NaAgCl₂ (P4/mmm), m/n superlattice, m = 1, n = 1 | GGA-PBEsol | Debye temperature derived from elastic moduli 220.7 K
TaNbCN (Pmma), m/n superlattice, m = 1, n = 1 | PET-OMat-S (machine-learned potential) | Debye temperature derived from elastic moduli 541.4 K
HfZr2MoC2N2 (Cm), 1 + 1 superlattice | MACE-MPA-0 (machine-learned potential) | Debye temperature derived from elastic moduli 483.7 K
AlInMnNi (P4mm), m/n superlattice, m = 1, n = 1 | PET-OMat-S (machine-learned potential) | Debye temperature derived from elastic moduli 383.1 K